{"compound": "Mn₃Co₂RhAs₃", "space_group": "Amm2, no. 38", "method": "r²SCAN", "nearest neighbours (Co–As) [Å]": 2.32, "nearest neighbours (Rh–As) [Å]": 2.45, "nearest neighbours (Mn–As) [Å]": 2.48}
{"compound": "KHgRhCl₆", "space_group": "P-31c, no. 163", "method": "r2SCAN+rVV10", "nearest neighbours (Rh–Cl) [Å]": 2.34, "nearest neighbours (Hg–Cl) [Å]": 2.68, "nearest neighbours (K–Cl) [Å]": 3.06}
{"compound": "BaZr₄(AsO₄)₆", "space_group": "R-3, no. 148", "method": "r²SCAN", "nearest neighbours (As–O) [Å]": 1.67, "nearest neighbours (Zr–O) [Å]": 2.03, "nearest neighbours (Ba–O) [Å]": 2.75}
{"compound": "C₆H₁₂K₂MnN₈O₁₆", "space_group": "P-1, no. 2", "method": "r2SCAN+U+rVV10", "nearest neighbours (O–H) [Å]": 0.97, "nearest neighbours (O–N) [Å]": 1.24, "nearest neighbours (C–O) [Å]": 1.27, "nearest neighbours (N–N) [Å]": 1.31, "nearest neighbours (C–N) [Å]": 1.36, "nearest neighbours (Mn–O) [Å]": 2.15}
{"compound": "BaGdCuTe2Se", "space_group": "Cmcm", "method": "r2SCAN+rVV10", "nearest neighbours (Cu–Se) [Å]": 2.55, "nearest neighbours (Cu–Te) [Å]": 2.62, "nearest neighbours (Gd–Se) [Å]": 2.87, "nearest neighbours (Ba–Se) [Å]": 3.29}
{"compound": "Li₂BaThBr₈", "space_group": "P2/m, no. 10", "method": "r2SCAN+rVV10", "nearest neighbours (Li–Br) [Å]": 2.53, "nearest neighbours (Th–Br) [Å]": 2.78, "nearest neighbours (Ba–Br) [Å]": 3.12}
{"compound": "Cu₂HfSeS₂", "space_group": "C2/m, no. 12", "method": "r²SCAN", "nearest neighbours (Cu–S) [Å]": 2.28, "nearest neighbours (Cu–Se) [Å]": 2.38, "nearest neighbours (Hf–S) [Å]": 2.42}
{"compound": "Ba4Mg3Ag2", "space_group": "C2/m", "method": "r²SCAN", "nearest neighbours (Mg–Ag) [Å]": 2.87, "nearest neighbours (Ba–Ag) [Å]": 3.40}
{"compound": "KAg₂CeCl₈", "space_group": "P-1, no. 2", "method": "r2SCAN+rVV10", "nearest neighbours (Ag–Cl) [Å]": 2.45, "nearest neighbours (Ce–Cl) [Å]": 2.62, "nearest neighbours (K–Cl) [Å]": 3.12}
{"compound": "CsHgPuS3", "space_group": "Cmcm", "method": "r2SCAN+rVV10", "nearest neighbours (Hg–S) [Å]": 2.47, "nearest neighbours (Pu–S) [Å]": 2.83, "nearest neighbours (Cs–S) [Å]": 3.48}
{"compound": "Ca3Rh8B6", "space_group": "Fmmm", "method": "r²SCAN", "nearest neighbours (Rh–B) [Å]": 2.11, "nearest neighbours (Ca–B) [Å]": 2.94, "nearest neighbours (Ca–Ca) [Å]": 3.10}
{"compound": "CaAl₂TiO₆", "space_group": "C2/c, no. 15", "method": "r²SCAN", "nearest neighbours (Al–O) [Å]": 1.79, "nearest neighbours (Ti–O) [Å]": 1.82, "nearest neighbours (Ca–O) [Å]": 2.37}
{"compound": "VMoCr₂", "space_group": "Fm-3m, no. 225", "method": "r²SCAN", "nearest neighbours (Mo–Cr) [Å]": 2.58, "nearest neighbours (V–Cr) [Å]": 2.58}
{"compound": "Ca₂PdCu₃P₄", "space_group": "P-4m2, no. 115", "method": "r²SCAN", "nearest neighbours (Cu–P) [Å]": 2.29, "nearest neighbours (Pd–P) [Å]": 2.44, "nearest neighbours (Ca–P) [Å]": 3.10}
{"compound": "TlPbIn₂Br₆", "space_group": "R3, no. 146", "method": "r2SCAN+rVV10", "nearest neighbours (In–Br) [Å]": 2.87, "nearest neighbours (Pb–Br) [Å]": 3.03, "nearest neighbours (Tl–Br) [Å]": 3.26}
{"compound": "Ta₄AlSi", "space_group": "I422, no. 97", "method": "r²SCAN", "nearest neighbours (Al–Si) [Å]": 2.54, "nearest neighbours (Ta–Al) [Å]": 2.67}
{"compound": "Sr₂In₅Sn", "space_group": "I4mm, no. 107", "method": "r²SCAN", "nearest neighbours (In–In) [Å]": 2.99, "nearest neighbours (In–Sn) [Å]": 3.08, "nearest neighbours (Sr–Sn) [Å]": 3.44}
{"compound": "ThSiBr", "space_group": "P-3m1, no. 164", "method": "r2SCAN+rVV10", "nearest neighbours (Si–Si) [Å]": 2.38, "nearest neighbours (Th–Si) [Å]": 3.02, "nearest neighbours (Th–Br) [Å]": 3.13}
{"compound": "Sc₂Fe₃Pt", "space_group": "P6₃/mmc, no. 194", "method": "r²SCAN", "nearest neighbours (Fe–Fe) [Å]": 2.42, "nearest neighbours (Fe–Pt) [Å]": 2.61, "nearest neighbours (Sc–Pt) [Å]": 2.94}
{"compound": "La3NiPt3", "space_group": "Imm2", "method": "r²SCAN", "nearest neighbours (Ni–Pt) [Å]": 2.42, "nearest neighbours (Pt–Pt) [Å]": 2.84, "nearest neighbours (La–Ni) [Å]": 2.88, "nearest neighbours (La–Pt) [Å]": 3.02}
{"compound": "Mg6CoGa2", "space_group": "Imm2", "method": "r²SCAN", "nearest neighbours (Co–Co) [Å]": 2.29, "nearest neighbours (Mg–Co) [Å]": 2.59, "nearest neighbours (Mg–Ga) [Å]": 2.81}
{"compound": "La2CoAg", "space_group": "P21/m", "method": "r²SCAN", "nearest neighbours (Ag–Ag) [Å]": 2.87, "nearest neighbours (La–Co) [Å]": 2.90}
{"compound": "Cu₆AuGe₂", "space_group": "Immm, no. 71", "method": "r²SCAN", "nearest neighbours (Cu–Cu) [Å]": 2.40, "nearest neighbours (Cu–Ge) [Å]": 2.48, "nearest neighbours (Cu–Au) [Å]": 2.70}
{"compound": "Ti₅VCo₆", "space_group": "Immm, no. 71", "method": "r²SCAN", "nearest neighbours (Ti–Co) [Å]": 2.53, "nearest neighbours (V–Co) [Å]": 2.60}
{"compound": "Ni5Ir", "space_group": "Amm2", "method": "r²SCAN", "nearest neighbours (Ni–Ni) [Å]": 2.44, "nearest neighbours (Ni–Ir) [Å]": 2.54}
{"compound": "LaAgIn₅", "space_group": "P4/mmm, no. 123", "method": "r²SCAN", "nearest neighbours (Ag–In) [Å]": 2.88, "nearest neighbours (In–In) [Å]": 3.09, "nearest neighbours (La–In) [Å]": 3.33}
{"compound": "HfCu7Al5", "space_group": "Imm2", "method": "r²SCAN", "nearest neighbours (Cu–Cu) [Å]": 2.43, "nearest neighbours (Cu–Al) [Å]": 2.47, "nearest neighbours (Hf–Al) [Å]": 2.87}
{"compound": "Sr₂SbI", "space_group": "R-3m, no. 166", "method": "r2SCAN+rVV10", "nearest neighbours (Sr–Sb) [Å]": 3.24, "nearest neighbours (Sr–I) [Å]": 3.57}
{"compound": "Rb2Y2PtO6", "space_group": "C2/m", "method": "r²SCAN", "nearest neighbours (Pt–O) [Å]": 2.08, "nearest neighbours (Y–O) [Å]": 2.27, "nearest neighbours (Rb–O) [Å]": 2.84}
{"compound": "KAuCl2", "space_group": "R-3m", "method": "r2SCAN+rVV10", "nearest neighbours (Au–Cl) [Å]": 2.27, "nearest neighbours (K–Cl) [Å]": 3.08}
{"compound": "CsBa₂IO₆", "space_group": "R-3, no. 148", "method": "r²SCAN", "nearest neighbours (I–O) [Å]": 1.89, "nearest neighbours (Ba–O) [Å]": 2.66, "nearest neighbours (Cs–O) [Å]": 2.89}
{"compound": "Tm₅Si₃C", "space_group": "P6₃/mcm, no. 193", "method": "r²SCAN", "nearest neighbours (Tm–C) [Å]": 2.42, "nearest neighbours (Tm–Si) [Å]": 2.95}